First-principles data

GaAlRe2Si2 [P21/m] by DFT (PBEsol) -> energy relative to the P4mm order 4.581 meV/atom